DFT results

insertion channel of the gas-phase GeH2 + Ta(CH3)3Cl2 reaction leading to Ta(GeH2CH3)(CH3)2Cl2 | ωB97X-D3(BJ) | Ta-C distance (reacting bond in the first reactant): 2.14 Å | Ta-C Mayer bond order (reacting bond in the first reactant): 1.10 | Hirshfeld charge on the Ta in the first reactant: 0.68 e
layered hexagonal (held flat) ZnO with Ca on 25% of the cation sites, clamped to the wurtzite phase's (0001) plane at +2% biaxial strain, one quasi-random Zn36Ca12O48 cell | LDA (remark: not checked against measurements) | lattice constant a: 3.390 Å | lattice constant c: 4.671 Å
bare β-Ga2O3(010), Al atom (in CH3AlCl; bonded to C and Cl, and to 2 O of the surface) of reacted AlMe2Cl (split into CH3AlCl (on Ga and O) and CH3 (on Ga)), coverage 0.73 per nm² | HSE06 ΔSCF on r2SCAN+rVV10 geometries (remark: not checked against measurements; the surface is metastable, as it has a lower form; other products may be lower) | core-level Al 2p3/2 binding-energy shift (relative to Al bonded to 2 C and Cl in gaseous AlMe2Cl): -0.42 eV
ferroelectric orthorhombic hafnia, magnesium incorporated on the hafnium sublattice, net spin moment: 0 μB for charge 0, 1 μB for charge -1 | HSE06 + one-dimensional multiphonon theory (remark: one charge is never the lowest (negative U); the carrier changes its orbital on the way; one vibration describes it poorly; other routes probably dominate; such values missed their lab check badly, and real capture can be far faster) | direct multiphonon capture cross-section at 300 K (hole capture at charge -1): 1.3e-20 cm² | direct multiphonon capture cross-section at 450 K (hole capture at charge -1): 1.3e-18 cm² | direct multiphonon capture coefficient at 300 K (hole capture at charge -1): 8e-14 cm³/s | activation energy of the capture cross-section near 300 K (hole capture at charge -1): 0.35 eV
gas-phase dissociative ionization e⁻ + Sc(vinyl)3 → Sc(vinyl)2 + C2H3⁺ + 2 e⁻ | r2SCAN-D4//ωB97X-D3(BJ) (remark: not checked against measurements) | thermochemical threshold energy at 0 K: 12.16 eV
amorphous ternary oxide containing gallium and zinc in a mole ratio of 2 to 1, Ga atom (bonded to 5 O at 1.85 to 2.03 Å), pristine, quenched model 3 | HSE06 on r2SCAN geometries (remark: such values missed their lab check; a learned potential made the glass) | quadrupole coupling C_Q of ⁷¹Ga: -16.1 MHz
[VO(H2O)5]²⁺ + C3H2O4²⁻ = [VO(C3H2O4)(H2O)3] + 2 H2O (aqueous), ligand, in any protonation state: malonate | r2SCAN-D4/SMD//B3LYP-D4 with 12 explicit outer waters (remark: the same calculation in ωB97M-V/SMD missed its lab check; the method's mean absolute error on like measurements is 2.9 log units; a structure keeps a stray imaginary mode) | log10 of the binding constant at 25 °C: 11.5
Cl at the bcc W Σ9 (114)[1-10] symmetric tilt GB, Γ = 1/0.85 atoms/nm² | PBEsol (remark: only its sign in r2SCAN was checked against measurements) | Rice-Wang change in the work of separation per solute atom (negative if embrittling) (solute at its most stable site on either fracture surface): -4.17 eV
bulk ZnO (P63mc) in which tantalum occupies 6.25% of the zinc positions (impurity density 2.6×10²¹ cm⁻³), periodic charge-neutral dopants, lattice of the undoped crystal from r2SCAN, site point group 1, no spin-orbit coupling | LAK on r2SCAN geometries (remark: not checked against measurements; the host is distorted throughout the cell; another form is close in energy, and other methods may prefer it; its carriers are neither clearly free nor bound) | shift of the valence band edge on doping (aligned at the host's cores): -0.047 eV | spectral weight kept by the valence band edge: 52 % | share of the valence band edge on Ta: 0.1 %
Mg substituting for Cu at the Σ5 (310)[001] symmetric tilt grain boundary in θ-CuAl2, boundary loaded with 1.1 solute atoms per nm² | r2SCAN + Landauer transport (remark: this method missed its lab check on pure metals' clean boundaries; may include another fault beside the boundary; may not be converged) | specific resistance added to the clean boundary's: 0.081 fΩ m² | specific resistance: 0.583 fΩ m² | mean electron reflection probability: 35.1 % | Landauer conductance per area: 0.6013 ×10¹⁵ S/m²
Th diffusion in bulk fcc Ir | PBEsol (remark: the same calculation in r2SCAN missed its lab check) | energy of the substitutional Th above the most stable state of Th there: 0.00 eV | energy of the pair of substitutional Th and a vacancy on Ir sites above the most stable state of Th there: 0.73 eV
rutile titania, aluminum-gallium pair (Al_Ti–Ga_Ti), charge -1, spin 1/2, about C1 symmetry, nucleus: Ga with 6 O at 1.94 to 2.06 Å, part of the defect, 2.06 Å from the atom with the most spin | DD-PBE0 on HSE06 geometries (remark: this charge is never the stable one) | quadrupole coupling eQVzz/h of ⁶⁹Ga: -9.17 MHz | net spin on the atom (in its Voronoi cell): -0.006 electrons